{"formula": "Ti2MnPt2CuAl2", "sg": "P-4m2", "xc": "HSEsol", "computed energy gap [eV]": 0.0}